Simulation summary

crystal  space group  theory  remark  formation energy from the elements [eV/atom]
SrHfPb2O6  No. 99  r2SCAN  -  -2.36
U2CoPtSn  No. 26  PET-OMat-S (machine-learned potential)  doubtful: it relaxed to a cell whose proportions differ from the given one's by over 8%  -0.40
HfPd3Si4  No. 6  r2SCAN  doubtful: it includes the strain energy of another functional's geometry  -0.38
Zn8SeTe7  No. 160  PBEsol+D3  doubtful: it includes the strain energy of another functional's geometry  -0.23
Hf3Pd2Sn3  No. 189  r2SCAN  -  -0.52
Hf2Ni3CuAl2  No. 156  r2SCAN  -  -0.60
CrGa  No. 198  RPA@PBEsol  not the ground state; doubtful: it includes the strain energy of another functional's geometry  0.11
TiFe4In  No. 216  MS-B86bl  doubtful  -0.16
AlTa2W8  No. 12  HSE06  -  -0.01
MgPdBN  P4/nmm  HSE06  doubtful: it includes the strain energy of another functional's geometry  -0.63
La2YNi9  No. 166  vdW-DF-C09  doubtful: it includes the strain energy of another functional's geometry  -0.34
Cu2GaScO4  P-3m1  SevenNet-l3i5 (machine-learned potential)  -  -1.83
HgAt2  No. 122  PET-MAD-S 1.6 (machine-learned potential)  -  -0.43
TiFe2B4  Immm  r2SCAN  doubtful: it includes the strain energy of another functional's geometry  -0.56
Fe5Co6In  No. 71  MACE-MPA-0 (machine-learned potential)  -  0.01
Zr3VSe8  No. 166  LDA  doubtful: it includes the strain energy of another functional's geometry  -1.08